| crystal | space group | case | theory | remark | result |
|---|---|---|---|---|---|
| hR24-tungsten triboride | - | vanadium replacing W, with 12.5% vanadium | SG4 | - | N(E) within ~0.4 eV of EF 0.097 states/eV per atom |
| MgBi₂ | C2/m | neutral Bi vacancy (12-fold site), 36-atom cell, Bi-rich growth conditions | r2SCAN+SOC | doubtful: it includes the strain energy of another functional's geometry | formation energy -0.03 eV |
| CaPtAl₂ | R3m | (112̄0) facet, 4.3 Å thick film | r2SCAN+SOC | - | calculated band gap 0.00 eV |
| NbCr₂Se₆ | - | 2D form | mBEEF | - | WF 5.79 eV |
| Ti₃AlC | Pm3̄m | Si replacing C, 1/8 substitution | r2SCAN | - | N(E) within ~0.4 eV of EF 0.691 states/eV per atom |
| CaRh2GaGe | P4/nmm | - | PET-OMAD-S (machine-learned potential) | - | ΔEf -0.77 eV/atom |
| LaCuIn₂ | Cmcm | (100) facet, 9.0 Å thick film | HISS | - | WF 3.57 eV |
| Hf2TiPd4As4 | P1 | Sc substituting for Hf (15-fold site), 1 in 6 | r2SCAN | - | cell length a 3.864 Å; b 6.488 Å; c-axis length 7.663 Å; avg. dopant–NN distance (15 neighbors) 3.061 Å; relative variation of the volume per atom 0.018 % |
| Al₂PAs | Pca2₁ | neutral P vacancy, supercell size: 32 atoms | r2SCAN | - | average outward breathing displacement of the defect's nearest neighbours 0.115 Å; maximum atomic displacement in the host lattice 1.113 Å |
| LaAg₃Al₂ | P6/mmm | In replacing Al, 1/12 substitution | BLYP | doubtful: it includes the strain energy of another functional's geometry | substitution energy 0.58 eV |
| Ti₃Cu₄Si₂ | P6̄2m | (101̄0) facet, 15.7 Å thick film | PET-MAD-S 1.6 (machine-learned potential) | - | specific surface energy 2.41 J/m2 |
| Zn12In | I4/mmm | - | HSE06 | - | N(E) within ~0.4 eV of EF 0.275 states/eV per atom |
| CoAl₆Ge₂ | P6̄2m | (101̄0) facet, 23.0 Å thick film | HISS | - | N(E) within ~0.2 eV of EF 0.188 states/eV per atom |
| BaSrMg₂Si₂ | P4mm | neutral antisite Mg on the Ba sublattice, supercell size: 24 atoms | HSE06 | - | N(E) within ~0.4 eV of EF 0.080 states/eV per atom |
| CdSn₅S₆ | C2/m | - | r2SCAN | - | electron band mass 0.21 m₀ |
| B2 PdCu | Pm-3m | Re substituting for Pd, 1 in 16 | r2SCAN | - | cell length a 2.977 Å; avg. dopant–NN distance (8 neighbors) 2.572 Å; relative variation of the volume per atom -0.253 % |
| Y₂CS | R3̄m | Si replacing C, 1/7 substitution | HSE06 | - | calculated E_LUMO − E_HOMO 0.194 eV |
| BaCaTe4 | P4/nbm | - | r2SCAN | - | electron band mass 0.43 m₀ |
| Sc₂Fe₂CSn₂ | C2/m | (010) facet, 5.1 Å thick film | vdW-DF | doubtful: it includes the strain energy of another functional's geometry | specific surface energy 1.40 J/m2 |
| Mg₂Hg₂SeTe₃ | Pm | - | PET-MAD-S 1.6 (machine-learned potential) | - | cell volume per atom 32.9 Å3/atom |
| Cs₂Na₃LiAs₂ | Pm | Mg replacing Na (next to 3 As, 1 Li and 2 Na), 1/12 substitution | r2SCAN | - | substitution energy 0.46 eV |
| Ca2HfO4 | Pbam | (100) surface, 14.2 Å film | vdW-DF-C09 | - | electron affinity χ 3.00 eV |
| HfCu4Zn4 | I4/mmm | (100) surface, 16.8 Å film | r2SCAN+rVV10+SOC | - | WF 4.75 eV |
| CaMgAu₂ | P4/mmm | (110) facet, 4.8 Å thick film | HISS+SOC | doubtful: it includes the strain energy of another functional's geometry | specific surface energy 0.71 J/m2 |
| SrMgZnGe₂ | I4̄m2 | neutral Mg vacancy, 25-atom simulation cell, with respect to the elemental phases | PBEsol | - | formation energy 0.78 eV |
| BaCaZn | I4mm | - | PBEsol | - | elastic stiffness constant C13 12.76 GPa; elastic stiffness constant C33 30.73 GPa; elastic stiffness constant C44 13.11 GPa; Poisson's ratio νH in the Hill approximation 0.229; polycrystalline longitudinal sound velocity 3.113 km s⁻¹; transverse sound velocity vt of the polycrystalline aggregate 1.847 km s⁻¹ |
| ScZrRuGa | P4mm | Cd replacing Sc, 1/8 substitution | r2SCAN | - | cell length a 3.273 Å; c-axis length 6.638 Å; avg. dopant–NN distance (14 neighbors) 3.026 Å; relative variation of the volume per atom -0.047 % |
| V6Pd3Ni2Ag | C2/m | - | HSE06 | - | calculated band gap 0.00 eV |
| bcc gold | - | - | LDA | - | N(E) within ~0.4 eV of EF 0.251 states/eV per atom |
| U₄ReOsAl₆ | P3̄m1 | - | N12 | - | N(E) within ~0.4 eV of EF 1.535 states/eV per atom; near-EF spin polarization 52.77 %; maximum local spin moment 2.228 Bohr magnetons |
| In₆As₅P | P31m | - | PET-OMat-S+D3(BJ) (machine-learned potential) | - | bulk modulus 54 GPa |
| NbNiSn | P6₃/mmc | neutral antisite Sn on the Nb sublattice, 36-atom simulation cell, with respect to the elemental phases | r2SCAN+rVV10 | - | formation energy 0.97 eV |